Calculations on the (010) surface of Al2Cu4Ni (space group No. 8) (7.1 Å thick) with HSEsol (remark: doubtful: it includes the strain energy of another functional's geometry) yield a surface energy of 1.79 J/m².
With SCAN+rVV10, we obtain for the (10-10) surface of AlTaTi (space group No. 194) (3.9 Å thick) (remark: doubtful: it includes the strain energy of another functional's geometry) a surface energy of 2.62 J/m².